DFT results

With MACE-MPA-0 (machine-learned potential), we obtain for InPb4Te5 [I4/mmm] (-3% uniaxial strain along [100]) a total energy per atom referenced to zero strain of 3.890 meV per atom and a uniaxial stress (tension positive) of -1.189 GPa.
With PET-OMat-S (machine-learned potential), we obtain for a 2D form of In1 Sb3 Se2 Te4 (+1.5% uniaxial strain in its plane, at right angles to a shortest lattice vector, other dimensions held) a total energy per atom referenced to zero strain of 1.274 meV per atom and a uniaxial stress (tension positive) of 0.835 N/m.
Calculations on Br1 Ca2 N1 [#166] (+2.25% biaxial strain in the (0001) plane) with rev-vdW-DF2 yield a total energy per atom referenced to zero strain of 8.905 meV per atom and a mean biaxial stress (tension positive) of 3.087 GPa.
With PBEsol, we obtain for O6 Pb1 Sr1 Ti2 [#25] (+1.6% biaxial strain in the (100) plane) a total energy per atom referenced to zero strain of 3.606 meV per atom and a mean biaxial stress (tension positive) of 3.082 GPa.
With MACE-MPA-0 (machine-learned potential), we obtain for Ge3 Ni1 Pt7 Si5 [#6] (+1.2% biaxial strain in the (001) plane) a total energy per atom referenced to zero strain of 2.944 meV per atom and a mean biaxial stress (tension positive) of 2.480 GPa.
Calculations on Mo2 W5 [#69] (+2.4% uniaxial strain along [010]) with EAM (force field) yield a total energy per atom referenced to zero strain of 10.64 meV per atom and a uniaxial stress (tension positive) of 9.012 GPa.
Calculations on B2 AgF (+2% biaxial strain in the (001) plane) with PBEsol yield a total energy per atom referenced to zero strain of 3.131 meV per atom, a mean biaxial stress (tension positive) of 2.290 GPa and a mean Fermi velocity ⟨vF⟩ of 1.900 10⁵ m/s.
With MACE-MPA-0+D3(BJ) (machine-learned potential), we obtain for Mn1 S5 Zn4 [#156] (-1.6% biaxial strain in the (11-20) plane) a total energy per atom referenced to zero strain of 3.489 meV per atom and a mean biaxial stress (tension positive) of -1.738 GPa.